rev-vdW-DF2 gives the band of the twist of CH2 bonded to C and Si (mixed with the rock of CH3 bonded to C; the higher in wavenumber of 2 such; one mode per cell) at the reacting site after the step O-H* + O-Si(nPr)Cl2* → (O)2Si(nPr)Cl* + HCl (earlier: Si(nPr)Cl3 binds at O-H and loses Cl as HCl) on a-SiO2 terminated by OH at an areal density of 4.1 nm⁻² (1.5 nm² per periodic cell) (remark: not checked against measurements; one small patch, and a learned potential made the glass; the product may have lower forms) an absolute IR intensity A per cell (E-field perpendicular to the surface) of 0.5 km/mol.